With r²SCAN, we obtain for Pd2Cu6Ge (palladium copper germanide) [C2/m] a volume per atom of 13.0 Å3/atom.
With r²SCAN, we obtain for the Hf-Au compound HfAu [P4/nmm] a volume per atom of 19.3 Å3/atom.
Calculations on RaMnCl5 (radium manganese chloride) [Cc] with r²SCAN+U+rVV10 yield a volume per atom of 25.6 Å3/atom.
With r²SCAN, we obtain for the Nb-Pd-Pt compound NbPdPt2 [Pmmn] a volume per atom of 15.5 Å3/atom.
With r²SCAN, we obtain for the Sr-Cu-Al compound SrCu2Al5 [Immm] a volume per atom of 17.8 Å3/atom.
Calculations on the V-Cr-Mn compound V6Cr5Mn [Immm] with r²SCAN yield a volume per atom of 12.7 Å3/atom.
Calculations on Sr2MgAu4Ge3 (strontium magnesium gold germanide) [P-4m2] with r²SCAN yield a volume per atom of 21.7 Å3/atom.
Calculations on the Ba-La-Mg-Co compound BaLaMg2Co [P4/mmm] with r²SCAN yield a volume per atom of 28.9 Å3/atom.
With r²SCAN, we obtain for the Mg-Pd-Pt compound Mg3Pd6Pt [P2_1/m] a volume per atom of 15.4 Å3/atom.
With r²SCAN, we obtain for the In-Ga-Sn compound InGa4Sn [P6/mmm] a volume per atom of 22.4 Å3/atom.
Calculations on the Mg-Ir-Zn compound Mg2Ir2Zn3 [C2/m] with r²SCAN yield a volume per atom of 16.0 Å3/atom.
With r²SCAN+U, we obtain for Ba2MnF6 (barium manganese fluoride) [I4/mmm] a volume per atom of 15.8 Å3/atom.
Calculations on Mg2Ru5GeSi2 [P4/mbm] with r²SCAN yield a volume per atom of 14.5 Å3/atom.
Calculations on LaAcMgO4 [Cmcm] with r²SCAN yield a volume per atom of 14.1 Å3/atom.
Calculations on CsBa2Co2F11 [I-4m2] with r²SCAN+U yield a volume per atom of 17.1 Å3/atom.
Calculations on BaSrMgZn [F-43m] with r²SCAN yield a volume per atom of 35.5 Å3/atom.
With r²SCAN, we obtain for DyErAg2O4 (dysprosium erbium silver oxide) [P-3m1] a volume per atom of 16.2 Å3/atom.
With r²SCAN, we obtain for ZnSc4Se3 (zinc scandium selenide) [Cmmm] a volume per atom of 20.4 Å3/atom.
Calculations on SrRhCuH6 (strontium rhodium copper hydride) [P312] with r²SCAN yield a volume per atom of 10.3 Å3/atom.
Calculations on C14H19N7 [P-1] with r²SCAN+rVV10 yield a volume per atom of 8.9 Å3/atom.
Calculations on LaNiNpO6 (lanthanum nickel neptunium oxide) [P-31c] with r²SCAN+U yield a volume per atom of 14.3 Å3/atom.
With r²SCAN, we obtain for the Ta-V-Ga compound TaV2Ga2 [C2/m] a volume per atom of 14.8 Å3/atom.
With r²SCAN+rVV10, we obtain for La4CSe3 [P2/c] a volume per atom of 26.5 Å3/atom.
Calculations on AgSb(PO4)2 [P-3] with r²SCAN yield a volume per atom of 12.6 Å3/atom.
With r²SCAN, we obtain for the Sr-Pd-Cu-Al compound Sr2PdCuAl4 [Amm2] a volume per atom of 22.1 Å3/atom.
With r²SCAN+rVV10, we obtain for Cs2NpI5Br [I4mm] a volume per atom of 44.3 Å3/atom.
With r²SCAN, we obtain for the Sc-Au-Al compound ScAuAl [Pnma] a volume per atom of 18.5 Å3/atom.
With r²SCAN, we obtain for MgZnS2 (magnesium zinc sulfide) [Cm] a volume per atom of 21.1 Å3/atom.
With r²SCAN+rVV10, we obtain for C10H15As5Cu2FeI2 [P-1] a volume per atom of 13.6 Å3/atom.
With r²SCAN+rVV10, we obtain for KAgUS3 (potassium silver uranium sulfide) [Cmcm] a volume per atom of 24.6 Å3/atom.
Calculations on Cs2LiBi [Cmcm] with r²SCAN+rVV10 yield a volume per atom of 44.5 Å3/atom.
With r²SCAN, we obtain for Y7RhS5 (yttrium rhodium sulfide) [Cmcm] a volume per atom of 22.5 Å3/atom.